First-principles data

compound  case  theory  remark  result
near-interface V_O for SiO2 on polar 4H-SiC faces, model 3  0.6 Å into the amorphous SiO2 from interface 2, the C face, (000-1), of 4H-SiC against SiO2, total charge 0, reaction: Si-C + H2 → Si-H + H-C  r2SCAN+rVV10 + transition-state theory with a kT/h prefactor  one path at one site in one model; may include a change elsewhere in the stack; not checked against measurements  log10 of the zero-point-corrected forward rate per second (at 125 °C) -22.9; log10 of the zero-point-corrected forward rate per second (at 400 °C) -8.0; log10 of the zero-point-corrected reverse rate per second (at 125 °C) -13.6; log10 of the zero-point-corrected reverse rate per second (at 400 °C) -2.5
SiO2/Si0.75Ge0.25(001) interface with the Si0.75Ge0.25 strained to Si  Si dangling bond (backed by two Si and one Ge, a model of the Pb1 centre) near the interface, 1.0 Å into the Si0.75Ge0.25 from interface 1, total charge 0, reaction: Si-H + NH3 → Si-NH2 + H2  r2SCAN+rVV10 + transition-state theory with a kT/h prefactor  one path at one site in one model; the bonds that change differ from those named; an end point may not be fully relaxed; not checked against measurements  log10 of the zero-point-corrected forward rate per second (at 125 °C) -10.2; log10 of the zero-point-corrected forward rate per second (at 400 °C) -0.5; log10 of the zero-point-corrected reverse rate per second (at 125 °C) -10.3; log10 of the zero-point-corrected reverse rate per second (at 400 °C) -0.6
an O vacancy near the interface of orthorhombic Hf0.5Zr0.5O2(100) on amorphous Al2O3  2.3 Å into the amorphous Al2O3 from interface 1, total charge 0, reaction: the O vacancy + H2 → 2 H on its cations  r2SCAN+rVV10 + transition-state theory with a kT/h prefactor  one path at one site in one model; not checked against measurements  log10 of the zero-point-corrected forward rate per second (at 125 °C) 3.2; log10 of the zero-point-corrected forward rate per second (at 400 °C) 7.4; log10 of the zero-point-corrected reverse rate per second (at 125 °C) -12.9; log10 of the zero-point-corrected reverse rate per second (at 400 °C) -2.1
an O vacancy near the interface of amorphous SiO2 on monolayer MoS2  8.0 Å into the amorphous SiO2 from interface 1, total charge +1, reaction: Si-H-Si → Si-Si + H on a nearby anion  r2SCAN+rVV10 + transition-state theory with a kT/h prefactor  one path at one site in one model; may include a change elsewhere in the stack; not checked against measurements  log10 of the zero-point-corrected forward rate per second (at 125 °C) -16.1; log10 of the zero-point-corrected forward rate per second (at 400 °C) -4.0
an O vacancy near the interface of SiO2 on Si0.5Ge0.5(001) strained to Si  0.9 Å into the Si0.5Ge0.5 from interface 1, total charge 0, reaction: Si-Si + HCl → Si-Cl + H-Si  r2SCAN+rVV10 + transition-state theory with a kT/h prefactor  one path at one site in one model; not checked against measurements  log10 of the zero-point-corrected forward rate per second (at 125 °C) 7.8; log10 of the zero-point-corrected forward rate per second (at 400 °C) 10.1; log10 of the zero-point-corrected reverse rate per second (at 125 °C) -8.6; log10 of the zero-point-corrected reverse rate per second (at 400 °C) 0.4
Si dangling bond back-bonded to three O atoms near the Si(111)/SiO2 interface, model 2  1.2 Å into the amorphous SiO2 from interface 1, total charge 0, reaction: Si• + H2 → Si-H + H  HISS + transition-state theory with a kT/h prefactor  one path at one site in one model; the same calculation in HSE06 missed its lab check  log10 of the zero-point-corrected forward rate per second (at 125 °C) 8.9; log10 of the zero-point-corrected forward rate per second (at 400 °C) 10.8; log10 of the zero-point-corrected reverse rate per second (at 125 °C) 10.7; log10 of the zero-point-corrected reverse rate per second (at 400 °C) 11.8
V_O near the Si4O5N2/Si(001) interface  1.3 Å into the Si from interface 2, total charge +1, reaction: Si-H-Si → Si-Si + H on a nearby anion  HISS + transition-state theory with a kT/h prefactor  one path at one site in one model; not checked against measurements  log10 of the zero-point-corrected forward rate per second (at 125 °C) -5.8; log10 of the zero-point-corrected forward rate per second (at 400 °C) 2.1
a Si dangling bond (backed by two Si and one O) near the interface of Al2O3 on Si(001)  0.6 Å into the Si from interface 2, the lower (001) face of Si against Al2O3, total charge 0, reaction: Si• + HF → Si-F + H  r2SCAN+rVV10 + transition-state theory with a kT/h prefactor  one path at one site in one model; the released atom ends up bonded, not free; an end point may not be fully relaxed; more than one step, with one saddle converged; the path dips below its start; not checked against measurements  log10 of the zero-point-corrected forward rate per second (at 125 °C) 2.5; log10 of the zero-point-corrected forward rate per second (at 400 °C) 7.0
near-interface regular Hf–O bond, a-HfO2 on a-SiO2  0.9 Å into the amorphous HfO2 from interface 2, total charge 0, reaction: Hf-O + H2 → Hf-H + H-O  r2SCAN+rVV10 + transition-state theory with a kT/h prefactor  one path at one site in one model; the bonds that change differ from those named; not checked against measurements  log10 of the zero-point-corrected forward rate per second (at 125 °C) -5.3; log10 of the zero-point-corrected forward rate per second (at 400 °C) 2.3; log10 of the zero-point-corrected reverse rate per second (at 125 °C) 6.8; log10 of the zero-point-corrected reverse rate per second (at 400 °C) 9.5
an N vacancy near the interface of Al2SiO5 on GaN(0001)  0.8 Å into the GaN from interface 2, the N face, (000-1), of GaN against Al2SiO5, total charge +2, reaction: H in the N vacancy → the vacancy + H on a nearby anion  r2SCAN + transition-state theory with a kT/h prefactor  one path at one site in one model; may include a change elsewhere in the stack; not checked against measurements  log10 of the zero-point-corrected forward rate per second (at 125 °C) -13.3; log10 of the zero-point-corrected forward rate per second (at 400 °C) -2.4; log10 of the zero-point-corrected reverse rate per second (at 125 °C) 10.6; log10 of the zero-point-corrected reverse rate per second (at 400 °C) 11.8
V_O near the a-HfO2/a-In3GaZn2O8 interface  2.0 Å into the amorphous In3GaZn2O8 from interface 2, total charge 0, reaction: the O vacancy + H2 → 2 H on its cations  r2SCAN+rVV10 + transition-state theory with a kT/h prefactor  one path at one site in one model; only one step of a longer route, starting from an intermediate; not checked against measurements  log10 of the zero-point-corrected forward rate per second (at 125 °C) 6.1; log10 of the zero-point-corrected forward rate per second (at 400 °C) 9.1; log10 of the zero-point-corrected reverse rate per second (at 125 °C) 4.1; log10 of the zero-point-corrected reverse rate per second (at 400 °C) 7.9
regular Si-O bond near the interface of HfO2/nitrided SiO2 on Si(001)  1.4 Å into the amorphous SiO2 from interface 2, the first interface of SiO2 with HfO2, total charge 0, reaction: Si-O + H2 → Si-H + H-O  HISS + transition-state theory with a kT/h prefactor  one path at one site in one model; an end point may not be fully relaxed; the reactants have a lower arrangement; not checked against measurements  log10 of the zero-point-corrected forward rate per second (at 125 °C) -15.7; log10 of the zero-point-corrected forward rate per second (at 400 °C) -3.8
Ge dangling bond with three Ge back-bonds in the near-interface region of Ge(001) covered by GeO2  1.5 Å into the Ge from interface 2, total charge 0, reaction: Ge-H → H in one of that atom's back bonds  RPBE + transition-state theory with a kT/h prefactor  one path at one site in one model; not checked against measurements  log10 of the zero-point-corrected forward rate per second (at 125 °C) -1.5; log10 of the zero-point-corrected forward rate per second (at 400 °C) 4.6; log10 of the zero-point-corrected reverse rate per second (at 125 °C) 9.5; log10 of the zero-point-corrected reverse rate per second (at 400 °C) 11.1
a regular Si-O bond near the interface of SiO2 on relaxed Si0.25Ge0.75(001)  2.1 Å into the amorphous SiO2 from interface 1, total charge 0, reaction: among the atoms of Si-O + H2, a step that breaks Si-O and H-H and forms Si-H and O-H  r2SCAN+rVV10 + transition-state theory with a kT/h prefactor  one path at one site in one model; a more direct path may be much lower; not checked against measurements  log10 of the zero-point-corrected forward rate per second (at 125 °C) -27.0; log10 of the zero-point-corrected forward rate per second (at 400 °C) -10.5; log10 of the zero-point-corrected reverse rate per second (at 125 °C) -0.5; log10 of the zero-point-corrected reverse rate per second (at 400 °C) 5.2
V_O near the a-Al2O3/a-SiO2 interface  0.9 Å into the amorphous SiO2 from interface 1, total charge +1, reaction: Si-H-Si → Si-Si + H on a nearby anion  HSE06 + transition-state theory with a kT/h prefactor  one path at one site in one model; not checked against measurements  log10 of the zero-point-corrected forward rate per second (at 125 °C) -1.5; log10 of the zero-point-corrected forward rate per second (at 400 °C) 4.6; log10 of the zero-point-corrected reverse rate per second (at 125 °C) -0.3; log10 of the zero-point-corrected reverse rate per second (at 400 °C) 5.3
near-interface V_O, amorphous HfO2 on 1L MoS2  2.1 Å into the amorphous HfO2 from interface 1, total charge +1, reaction: H in the O vacancy → the vacancy + H on a nearby anion  HISS + transition-state theory with a kT/h prefactor  one path at one site in one model; the path may cross electronic states; may include a change elsewhere in the stack; not checked against measurements  log10 of the zero-point-corrected forward rate per second (at 125 °C) -21.0; log10 of the zero-point-corrected forward rate per second (at 400 °C) -6.9
O vacancy near the a-Al2O3/SnO(001) interface  7.6 Å into the SnO from interface 1, total charge +1, reaction: H in the O vacancy → the vacancy + H on a nearby anion  HISS + transition-state theory with a kT/h prefactor  one path at one site in one model; not checked against measurements  log10 of the zero-point-corrected forward rate per second (at 125 °C) -9.7; log10 of the zero-point-corrected forward rate per second (at 400 °C) -0.2; log10 of the zero-point-corrected reverse rate per second (at 125 °C) 5.6; log10 of the zero-point-corrected reverse rate per second (at 400 °C) 8.8
an O vacancy near the interface of orthorhombic Hf0.5Zr0.5O2(100) on amorphous SiO2  1.8 Å into the orthorhombic Hf0.5Zr0.5O2 from interface 1, total charge +2, reaction: H in the O vacancy + H on a nearby anion → the vacancy + H2  HSE06 + transition-state theory with a kT/h prefactor  one path at one site in one model; may include a change elsewhere in the stack; the reactants have a lower arrangement; not checked against measurements  log10 of the zero-point-corrected forward rate per second (at 125 °C) 10.0; log10 of the zero-point-corrected forward rate per second (at 400 °C) 11.4
Ga dangling bond back-bonded to three As atoms near the Al2O3/In0.5Ga0.5As(110) interface  0.8 Å into the In0.5Ga0.5As from interface 2, the lower (110) face of In0.5Ga0.5As against Al2O3, total charge +1, reaction: Ga-H + H in a bond of the channel → bare Ga + H2  HISS + transition-state theory with a kT/h prefactor  one path at one site in one model; the bonds that change differ from those named; not checked against measurements  log10 of the zero-point-corrected forward rate per second (at 125 °C) -0.5; log10 of the zero-point-corrected forward rate per second (at 400 °C) 5.2; log10 of the zero-point-corrected reverse rate per second (at 125 °C) -3.1; log10 of the zero-point-corrected reverse rate per second (at 400 °C) 3.7
an O vacancy near the interface of orthorhombic HfO2(100) on amorphous Al2O3  0.0 Å into the amorphous Al2O3 from interface 1, total charge +1, reaction: H in the O vacancy → the vacancy + H on a nearby anion  r2SCAN + transition-state theory with a kT/h prefactor  one path at one site in one model; not checked against measurements  log10 of the zero-point-corrected forward rate per second (at 125 °C) -20.4; log10 of the zero-point-corrected forward rate per second (at 400 °C) -6.5
near-interface V_O, amorphous Al2O3 on 1L MoS2  2.1 Å into the amorphous Al2O3 from interface 1, total charge +1, reaction: H in the O vacancy → the vacancy + H on a nearby anion  r2SCAN+rVV10 + transition-state theory with a kT/h prefactor  one path at one site in one model; an end point may not be fully relaxed; may include a change elsewhere in the stack; the path dips below its start; not checked against measurements  log10 of the zero-point-corrected forward rate per second (at 125 °C) -16.4; log10 of the zero-point-corrected forward rate per second (at 400 °C) -4.2
Ge dangling bond with three Ge back-bonds in the near-interface region of Ge(001) covered by HfO2  0.6 Å into the Ge from interface 1, the upper (001) face of Ge against HfO2, total charge 0, reaction: Ge-H → H in one of that atom's back bonds  RPBE + transition-state theory with a kT/h prefactor  one path at one site in one model; the bonds that change differ from those named; the reactants have a lower arrangement; not checked against measurements  log10 of the zero-point-corrected forward rate per second (at 125 °C) 11.0; log10 of the zero-point-corrected forward rate per second (at 400 °C) 12.0
Si dangling bond with three Si back-bonds in the near-interface region of Si(001) covered by HfO2  0.6 Å into the Si from interface 1, the upper (001) face of Si against HfO2, total charge 0, reaction: Si-H + HF → Si-F + H2  r2SCAN + transition-state theory with a kT/h prefactor  one path at one site in one model; not checked against measurements  log10 of the zero-point-corrected forward rate per second (at 125 °C) -1.5; log10 of the zero-point-corrected forward rate per second (at 400 °C) 4.6; log10 of the zero-point-corrected reverse rate per second (at 125 °C) -7.8; log10 of the zero-point-corrected reverse rate per second (at 400 °C) 0.9
V_O near the a-La2O3/a-HfO2 interface  5.7 Å into the amorphous La2O3 from interface 1, total charge +1, reaction: H in the O vacancy → the vacancy + H on a nearby anion  HSE06 + transition-state theory with a kT/h prefactor  one path at one site in one model; not checked against measurements  log10 of the zero-point-corrected forward rate per second (at 125 °C) -15.1; log10 of the zero-point-corrected forward rate per second (at 400 °C) -3.4; log10 of the zero-point-corrected reverse rate per second (at 125 °C) 9.7; log10 of the zero-point-corrected reverse rate per second (at 400 °C) 11.3
unbroken Si-O bond near the HfO2/SiO2/Si0.75Ge0.25(001) interface (Si0.75Ge0.25 strained to Si)  1.7 Å into the amorphous SiO2 from interface 1, the upper (001) face of Si0.75Ge0.25 against SiO2, total charge 0, reaction: among the atoms of Si-O + H2O, a step that breaks Hf-O and O-H and forms O-H and Si-O  r2SCAN+rVV10 + transition-state theory with a kT/h prefactor  one path at one site in one model; a more direct path may be much lower; an end point may not be fully relaxed; not checked against measurements  log10 of the zero-point-corrected forward rate per second (at 125 °C) -24.1; log10 of the zero-point-corrected forward rate per second (at 400 °C) -8.8; log10 of the zero-point-corrected reverse rate per second (at 125 °C) 5.7; log10 of the zero-point-corrected reverse rate per second (at 400 °C) 8.9
an O vacancy near the interface of Al2O3 on In-terminated InP(001)  5.8 Å into the amorphous Al2O3 from interface 1, the upper cation-terminated (001) face of InP against Al2O3, total charge +1, reaction: H in the O vacancy → the vacancy + H on a nearby anion  HISS + transition-state theory with a kT/h prefactor  one path at one site in one model; not checked against measurements  log10 of the zero-point-corrected forward rate per second (at 125 °C) -17.3; log10 of the zero-point-corrected forward rate per second (at 400 °C) -4.7
silicon dangling bond backed by one germanium, one oxygen and one silicon atom near the interface of HfO2/SiO2 on Si0.5Ge0.5(001) strained to the silicon lattice  0.4 Å into the Si0.5Ge0.5 from interface 4, the lower (001) face of Si0.5Ge0.5 against SiO2, total charge 0, reaction: Si-H + HF → Si-F + H2  HISS + transition-state theory with a kT/h prefactor  one path at one site in one model; an end point may not be fully relaxed; not checked against measurements  log10 of the zero-point-corrected forward rate per second (at 125 °C) -8.6; log10 of the zero-point-corrected forward rate per second (at 400 °C) 0.4; log10 of the zero-point-corrected reverse rate per second (at 125 °C) -22.0; log10 of the zero-point-corrected reverse rate per second (at 400 °C) -7.5
V_O near the a-La2O3/a-SiO2 interface  1.2 Å into the amorphous SiO2 from interface 1, total charge 0, reaction: Si-Si + H2O → Si-OH + H-Si  HISS + transition-state theory with a kT/h prefactor  one path at one site in one model; a route with other bond changes is lower; the reactants have a lower arrangement; not checked against measurements  log10 of the zero-point-corrected forward rate per second (at 125 °C) -8.1; log10 of the zero-point-corrected forward rate per second (at 400 °C) 0.7
an N dangling bond (backed by three Ga) near the interface of SiO2 on the polar faces of Al0.25Ga0.75N  0.9 Å into the Al0.25Ga0.75N from interface 2, the N face, (000-1), of Al0.25Ga0.75N against SiO2, total charge 0, reaction: N-H + H′2 → N-H′ + HH′  r2SCAN + transition-state theory with a kT/h prefactor  one path at one site in one model; not checked against measurements  log10 of the zero-point-corrected forward rate per second (at 125 °C) -18.8; log10 of the zero-point-corrected forward rate per second (at 400 °C) -5.6; log10 of the zero-point-corrected reverse rate per second (at 125 °C) -18.8; log10 of the zero-point-corrected reverse rate per second (at 400 °C) -5.6
a C dangling bond (backed by three C) near the interface of SiO2 on diamond(111)  0.7 Å into the diamond from interface 1, total charge +1, reaction: C-H + H on an anion → bare C + H2  HISS + transition-state theory with a kT/h prefactor  one path at one site in one model; not checked against measurements  log10 of the zero-point-corrected forward rate per second (at 125 °C) -29.5; log10 of the zero-point-corrected forward rate per second (at 400 °C) -11.9; log10 of the zero-point-corrected reverse rate per second (at 125 °C) 8.9; log10 of the zero-point-corrected reverse rate per second (at 400 °C) 10.8